First-principles data

crystal	space group	system	method	remark	result
zirconium tetrafluoride	-	neutral missing Zr atom (v_Zr) in a sheet, 40 atoms per supercell	PBEsol	-	height between the outermost atoms 2.787 Å; mean outward shift of the defect site's first shell of neighbours 0.042 Å; largest shift of a host atom 0.601 Å
BaAlSnH (barium aluminum tin hydride)	-	thin (11-20)-oriented layer, roughly 11 angstroms thick, using the ordered phase's crystallographic axes, outermost hydrogen atoms replaced by fluorine	PBEsol	-	height between the outermost atoms 11.29 Å; distance from a replaced site to the nearest atom of the rest of the film 1.751 Å
BiSbTe2Se	-	neutral Se antisite on the Te site (Se_Te) (site 1 of 4) in a sheet, 20 atoms per supercell	r2SCAN	-	height between the outermost atoms 7.673 Å; mean outward shift of the defect site's first shell of neighbours -0.033 Å; largest shift of a host atom 0.174 Å
Bi2Te3	-	neutral Bi vacancy (5-fold site) in a sheet, 30-atom cell	r2SCAN	-	height between the outermost atoms 6.552 Å; mean outward shift of the defect site's first shell of neighbours -0.451 Å; largest shift of a host atom 2.371 Å
beryllium selenide	-	As on the Se site (As_Se) in a sheet, 12.5% As-doped	r2SCAN	-	height between the outermost atoms 3.205 Å; mean distance from the doped site to its 4 nearest neighbours 2.270 Å; change in area per atom -1.490 %
VSnSe4 (vanadium tin selenide)	-	S on the Se site (S_Se) (next to 2 Sn and 1 V) in a sheet, 4.17% S-doped	r2SCAN	doubtful: the cells may differ in a second way, such as a distortion that only some of them made, so their differences needn't come from the stated change	height between the outermost atoms 3.355 Å; change in area per atom 0.373 %
Sn2HfF8 (tin hafnium fluoride)	-	neutral missing F atom (v_F) (site 3 of 3) in a sheet, 33 atoms per supercell	HSE06	-	height between the outermost atoms 3.062 Å; mean outward shift of the defect site's first shell of neighbours -0.177 Å; largest shift of a host atom 0.262 Å
Mg2MnCl6	-	neutral Cl vacancy (next to 1 Mg and 2 Mn) in a sheet, 27-atom cell	HSE06	-	height between the outermost atoms 2.838 Å; mean outward shift of the defect site's first shell of neighbours -0.047 Å; largest shift of a host atom 0.151 Å
B2S2O9	C2	2D sheet, layer count 2	HSE06+D3	doubtful: the cell may not be fully relaxed	height between the outermost atoms 15.91 Å; mean spacing of the layers 8.760 Å
Sn2PtS6	-	neutral S vacancy (next to 1 Pt and 2 Sn) in a sheet, 27-atom cell	HSE06	-	height between the outermost atoms 3.170 Å; mean outward shift of the defect site's first shell of neighbours 0.089 Å; largest shift of a host atom 0.534 Å
Rb2NiH4 (rubidium nickel hydride)	-	thin (100)-oriented layer, roughly 9 angstroms thick, using the ordered phase's crystallographic axes, outermost hydrogen atoms replaced by fluorine	PBEsol	-	height between the outermost atoms 7.932 Å; distance from a replaced site to the nearest atom of the rest of the film 1.864 Å
ReOF2	-	neutral missing O atom (v_O) in a sheet, 32 atoms per supercell	r2SCAN	-	height between the outermost atoms 4.613 Å; mean outward shift of the defect site's first shell of neighbours 0.132 Å; largest shift of a host atom 0.671 Å
GaAlSe2 (gallium aluminum selenide)	-	Bi on the Se site (Bi_Se) (next to 3 Ga) in a sheet, 12.5% Bi-doped	r2SCAN	-	height between the outermost atoms 5.344 Å; mean distance from the doped site to its 3 nearest neighbours 2.756 Å; change in area per atom 0.240 %
ZrI2	-	neutral Zr vacancy in a sheet, 36-atom cell	PBEsol	-	height between the outermost atoms 4.414 Å; mean outward shift of the defect site's first shell of neighbours -0.024 Å; largest shift of a host atom 0.457 Å
CoAlCl6 (cobalt aluminum chloride)	-	neutral missing Al atom (v_Al) in a sheet, 32 atoms per supercell	r2SCAN	doubtful: the run may have ended in a false, metastable or unconverged electronic or spin state	height between the outermost atoms 2.741 Å; mean outward shift of the defect site's first shell of neighbours 0.052 Å; largest shift of a host atom 0.137 Å
TaMnTe2 (tantalum manganese telluride)	-	neutral missing Te atom (v_Te) (4-fold site) in a sheet, 32 atoms per supercell	PBEsol	-	height between the outermost atoms 4.640 Å; mean outward shift of the defect site's first shell of neighbours -0.008 Å; largest shift of a host atom 0.182 Å
vanadium diselenide	-	neutral missing Se atom (Va_Se) in a sheet, 36 atoms per supercell	PBEsol	-	height between the outermost atoms 3.278 Å; mean outward shift of the defect site's first shell of neighbours 0.340 Å; largest shift of a host atom 0.923 Å
LiZnCl3 (lithium zinc chloride)	-	neutral missing Cl atom (v_Cl) (2-fold site) in a sheet, 40 atoms per supercell	r2SCAN	-	height between the outermost atoms 7.611 Å; mean outward shift of the defect site's first shell of neighbours -0.222 Å; largest shift of a host atom 0.369 Å
W2Mo3S2Se8	-	Ta on the W site (Ta_W) (next to 6 Se) in a sheet, 16.7% Ta-doped	r2SCAN	-	height between the outermost atoms 3.531 Å; mean distance from the doped site to its 6 nearest neighbours 2.570 Å; change in area per atom 0.429 %
VSe2H	R3m	2D sheet, layer count 2	r2SCAN+D3(BJ)	-	height between the outermost atoms 9.941 Å; mean spacing of the layers 6.585 Å
CoTeMoO6	-	neutral missing Co atom (v_Co) in a sheet, 36 atoms per supercell	r2SCAN	not the ground state	height between the outermost atoms 7.546 Å; mean outward shift of the defect site's first shell of neighbours 0.138 Å; largest shift of a host atom 0.290 Å
TaS2H	R3m	sheet, 1 layer	HSE06+D3	-	height between the outermost atoms 3.240 Å; lattice constant a 3.308 Å
HfTiSnS6	-	neutral Ti-on-Hf antisite in a sheet, 36-atom cell	PBEsol	-	height between the outermost atoms 2.905 Å; mean outward shift of the defect site's first shell of neighbours -0.095 Å; largest shift of a host atom 0.114 Å
HfTeHI	R3m	2D sheet, 1-layer-thick film	r2SCAN+D3(BJ)	-	height between the outermost atoms 3.992 Å; lattice constant a 3.748 Å
Zr2VSe6 (zirconium vanadium selenide)	-	neutral vanadium antisite on the Zr site in a sheet, 36 atoms per supercell	r2SCAN	-	height between the outermost atoms 3.120 Å; mean outward shift of the defect site's first shell of neighbours -0.129 Å; largest shift of a host atom 0.141 Å
palladium selenite	-	neutral missing Pd atom (v_Pd) in a sheet, 40 atoms per supercell	r2SCAN	-	height between the outermost atoms 4.684 Å; mean outward shift of the defect site's first shell of neighbours 0.166 Å; largest shift of a host atom 0.393 Å
NiSe2	-	neutral Se vacancy in a sheet, 36-atom cell	HSE06	-	height between the outermost atoms 2.567 Å; mean outward shift of the defect site's first shell of neighbours 0.055 Å; largest shift of a host atom 0.082 Å
TaOI2	-	neutral I vacancy (site 1 of 2) in a sheet, 32-atom cell	r2SCAN	-	height between the outermost atoms 4.758 Å; mean outward shift of the defect site's first shell of neighbours 0.237 Å; largest shift of a host atom 0.237 Å
hafnium disulfide	-	Ti on the Hf site (Ti_Hf) in a sheet, 25% Ti-doped	HSE06	-	height between the outermost atoms 2.908 Å; mean distance from the doped site to its 6 nearest neighbours 2.450 Å; change in area per atom -2.985 %
platinum diselenide	-	Cl on the Se site (Cl_Se) in a sheet, 7.14% Cl-doped	r2SCAN	-	height between the outermost atoms 2.711 Å; mean distance from the doped site to its 3 nearest neighbours 2.584 Å; change in area per atom -0.121 %
HfSn4S9Se	-	neutral missing S atom (v_S) (site 9 of 9) in a sheet, 30 atoms per supercell	HSE06	-	height between the outermost atoms 3.782 Å; mean outward shift of the defect site's first shell of neighbours 0.184 Å; largest shift of a host atom 0.587 Å
NbWS2Te2	-	neutral S antisite on the Te site (S_Te) (next to 2 Nb and 1 W) in a sheet, 36 atoms per supercell	r2SCAN	-	height between the outermost atoms 3.956 Å; mean outward shift of the defect site's first shell of neighbours -0.030 Å; largest shift of a host atom 0.164 Å